We ran HSE06@PBE on Ga3PAsSb (Imm2, #44) (+1% biaxial strain in the (001) plane, other dimensions held) and found that its calculated minimum direct band gap is 0.899 eV.
When AlTa3C2 MAX phase (+1.5% biaxial strain in the (10-10) plane) is calculated with LAK, the calculated Eg is 0.00 eV.
We ran DFT-PBE on InGaO3 (P63/mmc, #194) and found that its mh* (harmonic average over directions) is 1.598 m₀.
When Ge2SiN4 (Pm) (-2% uniaxial strain along [010]) is calculated with DFT-HSE06, the calculated Eg is 4.78 eV.
When NbW2RuO8 (Cmmm, #65) (at 12 GPa) is calculated with DFT-PBEsol, the lattice constant a is 6.786 Å, the b-axis length is 6.826 Å, the c is 5.497 Å, the volumetric mass density is 8.995 g/cm^3, the mean nearest-neighbour (NN) spacing is 1.946 Å and the smallest first-neighbour distance of ruthenium is 1.914 Å.
When VSc7 (P-6m2, #187) is calculated with PET-OMat-S (machine-learned potential) (remark: without LO-TO splitting), the highest optical phonon frequency at Γ is 237 cm-1.
We ran vdW-DF2 on TiPbI6 (R3, #146) (remark: without LO-TO splitting) and found that its highest optical phonon frequency at Γ is 169 cm-1.
We ran PBE+D3 on AlGaLi2O4 (C2/m, #12) (-1% biaxial strain in the (001) plane) and found that its calculated Eg is 4.68 eV.